DFT results

HSE06 predicts that LiInMn2Sn2 (Imma) has a net magnetization of 1.4 μB/atom.
HSE06 predicts that tetragonal BaCoLaO₄ (#107) (remark: doubtful: it relaxed to a cell whose proportions differ from the given one's by over 8%) has a net magnetization of 0.3 μB/atom.
PBEsol predicts that Na2MnSnSe4 (I-4) has a net magnetization of 0.0 μB/atom.
As measured, MnPt3 (Pm-3m) has a saturation moment per atom of 1.03 μB (Cu3Au type, 77 K). AM05+SOC predicts that Cu3Au-type MnPt₃ has a net magnetization of 1.0 μB/atom.